First-principles data

Compound	System	Method	Remark	Result
(101)-oriented alpha-cristobalite SiO2 with 4.9 Q3 Si-OH surface sites per nm²	band of the Hf-Cl stretch of Cl bonded to Hf (one mode per cell) at the reacting site before the step O-HfCl2(OH)* + H2O → O-HfCl(OH)2* + HCl (earlier: HfCl4 binds at O-H and loses Cl as HCl, then H2O replaces the grafted group's Cl with OH, releasing HCl), 1.6 nm² cell	r2SCAN+rVV10	not checked against measurements; less sure, as it couples to atoms that were held	per-cell infrared absorption intensity for light polarized normal to the surface 39 km/mol
bare Ru(0001)	band of the antisymmetric deformation of CH3 bonded to C (8 modes per cell) at the reacting site after the step SiH3(NiPr2) → SiH3* + NiPr2*, 1.0 nm² cell	rev-vdW-DF2	not checked against measurements; the product may have lower forms	per-cell infrared absorption intensity for light polarized normal to the surface 11 km/mol
pristine AlN(10-10)	band of the Al-O stretch of O bonded to Al and Mo (mixed with the Mo-O stretch of O bonded to Al and Mo; one mode per cell) at the reacting site after the step MoO2Cl2 → MoO2Cl* + Cl*, 0.9 nm² cell	rev-vdW-DF2	not checked against measurements; the product may have lower forms	per-cell infrared absorption intensity for light polarized normal to the surface 12 km/mol
Ir(111) (clean)	band of the symmetric Ir-O stretch of OH bonded to two Ir (one mode per cell) at the reacting site after the step H2O → OH* + H* (H2O dissociates at a bond to H), 1.0 nm² cell	GGA-PBEsol	not checked against measurements; the product may have lower forms	per-cell infrared absorption intensity for light polarized normal to the surface 3.5 km/mol
amorphous InGaZnO4 with 6.9 OH/nm²	band of the O-H stretch of hydrogen-bonded OH bonded to two Zn (one mode per cell) at the reacting site before the step O-H* + O-SiH2(NHtBu)* → (O)2SiH2* + tBuNH2 (earlier: SiH2(NHtBu)2 binds at O-H and loses NHtBu as tBuNH2), 1.2 nm² cell	GGA-PBEsol	not checked against measurements; one small patch, and a learned potential made the glass; rough, from few k-points	in-plane IR intensity per cell (x + y) 500 km/mol
hydroxylated α-Al2O3(0001) slab bearing 15.3 bridging OH per square nanometer of surface	band of the O-H stretch of OH bonded to two Al (one mode per cell) at the reacting site after the step O-SiMe3* + AlMe3 → O-AlMe2* + SiMe4 (earlier: SiMe3(NMe2) binds at O-H and loses NMe2 as HNMe2), 1.4 nm² cell	r2SCAN+rVV10	not checked against measurements; the product may have lower forms	per-cell infrared absorption intensity for light polarized normal to the surface 13 km/mol
clean, adatom-reconstructed silicon(111)-2×2 surface	band of the Si-Si stretch of SiH bonded to two Cl and Si (mixed with the symmetric Si-Cl stretch of Cl bonded to Si; motion of the slab's own bonds; one mode per cell) at the reacting site after the step SiH2Cl2(g) → SiHCl2* + H* (at an adatom and the nearest rest atom (bare Si and bare Si)), 1.5 nm² cell	GGA-PBEsol	not checked against measurements; the product may have lower forms; less sure, as it couples to atoms that were held; rough, from few k-points	in-plane IR intensity per cell (x + y) 4.3 km/mol
β-Si3N4(0001) surface terminated with 6.0 NH2 and 6.0 NH per nm²	band of the rock of NH2 bonded to Si (mixed with the motion of the slab's own bonds; 7 modes per cell) at the reacting site before the step N-H* + MoCl5 → N-MoCl4* + HCl, 1.5 nm² cell	r2SCAN+rVV10	not checked against measurements	per-cell infrared absorption intensity for light polarized normal to the surface 13 km/mol
NH2/H-terminated GaN(10-10) (one NH2 on each surface Ga, one H on each surface N)	band of the bend of NH bonded to three Ga (the lower in wavenumber of 2 such; one mode per cell) at the reacting site before the step N-H* + SiMe3(NMe2) → N-SiMe3* + HNMe2, 1.0 nm² cell	r2SCAN+rVV10	not checked against measurements	per-cell infrared absorption intensity for light polarized normal to the surface 0.2 km/mol